Calculated properties

With ωB97M-V//ωB97X-D3(BJ), we obtain for gaseous Y(NEtMe)2(OH) (name: bis(ethylmethylamido)(hydroxo)yttrium) an Y 5s character of the added electron's orbital in the geometry-optimised anion of 43 %, an Y 4d character of the added electron's orbital in the geometry-optimised anion of 20 %, a fraction of the relaxed anion's excess-electron orbital outside the occupied free-atom shells of 31 % and an rms radius of the anion orbital holding the extra electron after geometry relaxation of 2.8 Å.